Computed values

HSE06 predicts that a Ga atom (bonded to 4 As at 2.47 to 2.49 Å; 2.8 Å into the GaAs from the interface) in a stack of HfO₂/GaAs(110) (remark: one small model of the interface) has an intrinsic-atomic-orbital (IAO) charge of Ga (ground state) of 0.12 e. HSE06 predicts that a Ga atom (bonded to 1 H at 1.54 Å and 3 N at 1.97 to 1.98 Å; 0.9 Å into the Al0.25Ga0.75N from the interface at the Ga face (0001) of Al0.25Ga0.75N) in a stack of Al2O3 on Al0.25Ga0.75N(0001) (remark: one small model of the interface; the glass has partly ordered) has an intrinsic-atomic-orbital (IAO) charge of Ga (ground state) of 0.66 e. HSE06 predicts that a Ga atom (bonded to 6 O at 1.91 to 2.18 Å; 2.2 Å into the β-Ga2O3 from the interface) in a stack of amorphous Al₂O₃ on (2̄01) β-Ga₂O₃ (remark: one small model of the interface; the glass has partly ordered) has an intrinsic-atomic-orbital (IAO) charge of Ga (ground state) of 1.12 e. HSE06 gives a Ga atom (bonded to 4 O at 1.83 to 1.87 Å; 5.4 Å into the β-Ga2O3 from the interface) in a stack of amorphous SiO₂ on (010) β-Ga₂O₃ (remark: one small model of the interface) an intrinsic-atomic-orbital (IAO) charge of Ga (ground state) of 1.14 e. HSE06 predicts that a Ga atom (bonded to 1 N at 1.89 Å and 4 O at 1.91 to 2.15 Å; bonded to the added N; 1.0 Å into the amorphous InGaZnO4 from the interface) at an O vacancy with added N (charge -1; 0.1 Å into the amorphous InGaZnO4 from the interface) in a stack of a-Al₂O₃ on a-InGaZnO₄ (remark: one small model of the interface; includes a wider rearrangement of the stack) has an intrinsic-atomic-orbital (IAO) charge of Ga (ground state) of 0.99 e. HSE06 gives a Ga atom (bonded to 3 N at 1.87 to 1.89 Å; 0.0 Å from the defect's centre; 1.1 Å into the GaN from the interface at the Ga face (0001) of GaN) at a Ga dangling bond (backed by three N) (charge +1; 1.1 Å into the GaN from the interface at the Ga face (0001) of GaN) in a stack of GaN with SiO₂ films on its polar faces (remark: one small model of the interface) an intrinsic-atomic-orbital (IAO) charge of Ga (ground state) of 0.96 e. HSE06 predicts that a Ga atom (bonded to 5 O at 1.89 to 2.03 Å; 0.2 Å into the amorphous InGa3Zn2O8 from the interface) in a stack of a-HfO₂ on a-InGa₃Zn₂O₈ (remark: one small model of the interface) has an intrinsic-atomic-orbital (IAO) charge of Ga (ground state) of 1.06 e. HSE06 predicts that a Ga atom (bonded to 5 O at 1.79 to 2.21 Å; 1.0 Å into the amorphous InGaZn4O7 from the interface) in a stack of amorphous Al2O3 on amorphous InGaZn4O7 (remark: one small model of the interface) has an intrinsic-atomic-orbital (IAO) charge of Ga (ground state) of 1.06 e. HSE06 predicts that a Ga atom (bonded to 3 As at 2.39 to 2.42 Å; 3.1 Å from the defect's centre; 6.1 Å into the In0.5Ga0.5As from the interface) at an As vacancy (charge +1; 7.9 Å into the In0.5Ga0.5As from the interface) in a stack of Al2O3 on cation-terminated In0.5Ga0.5As(001) (remark: one small model of the interface; the alloy is an ordered stand-in) has an intrinsic-atomic-orbital (IAO) charge of Ga (ground state) of 0.22 e. HSE06 gives a Ga atom (bonded to 5 O at 1.91 to 2.12 Å; 1.0 Å into the amorphous In3GaZn2O8 from the interface) in a stack of a-Al₂O₃ on a-In₃GaZn₂O₈ (remark: one small model of the interface) an intrinsic-atomic-orbital (IAO) charge of Ga (ground state) of 1.07 e. HSE06 gives a Ga atom (bonded to 4 O at 1.79 to 1.95 Å; 2.2 Å from the defect's centre; 0.4 Å into the amorphous InGa3Zn2O8 from the interface) at an O vacancy with added 2 H (charge +4; 1.1 Å into the amorphous Al2O3 from the interface) in a stack of a-Al₂O₃ on a-InGa₃Zn₂O₈ (remark: one small model of the interface; includes a wider rearrangement of the stack; atoms move off their sites; the passivant doesn't stay bonded at the defect) an intrinsic-atomic-orbital (IAO) charge of Ga (ground state) of 1.12 e.